{"compound": "Ti₆PtNiSi₈", "space_group": "Pm", "system": "neutral point defect V_Ti (site 3 of 6), supercell size: 32 atoms, reference: pure elements", "method": "PBEsol", "defect formation energy [eV]": 2.40}
{"compound": "ThN", "system": "(001) film, about 13 Å thick, with Zr for the outermost Th", "method": "r²SCAN", "density of states within about 0.2 eV of the Fermi level [states/eV per atom]": 0.406}
{"compound": "(110)-oriented Ca₂GaSi surface", "space_group": "Amm2", "system": "film 8.9 angstroms in thickness", "method": "r²SCAN", "density of states within about 0.2 eV of the Fermi level [states/eV per atom]": 0.500}
{"compound": "PuRu₂Si₂", "space_group": "I4/mmm", "system": "point defect Ge_Si, 1-in-10 replacement", "method": "PBEsol", "density of states within about 0.4 eV of the Fermi level [states/eV per atom]": 1.755, "spin polarisation near the Fermi level [%]": 69.38, "net spin moment of the cell [μB]": 25.44, "largest spin moment on one atom [μB]": 4.843}
{"compound": "CoB₂O₄", "space_group": "C2/c", "system": "point defect Ga_Co, x_Ga = 12.5%", "method": "HSE06", "remark": "not the ground state", "calculated gap between filled and empty levels [eV]": 0.884, "net spin moment of the cell [μB]": 20, "largest spin moment on one atom [μB]": 2.723}
{"compound": "Ti2Co3Si", "space_group": "P63/mmc", "system": "Zr substituting for Ti, 1 in 12", "method": "SevenNet-l3i5 (machine-learned potential)", "substitution energy [eV]": 0.07}
{"compound": "Co2P2O7", "space_group": "P21/c", "system": "(010) surface, 14.5 Å film", "method": "PBEsol+DMFT", "remark": "not the ground state", "largest lasting moment of a d shell in the paramagnet [μB]": 2.947, "largest instantaneous moment of a d shell [μB]": 2.958}
{"compound": "(100)-oriented ScCo₄Sb₂ surface", "space_group": "P4₂/mnm", "system": "film 10.9 angstroms in thickness", "method": "LDA", "net moment [μB per atom]": 0.74}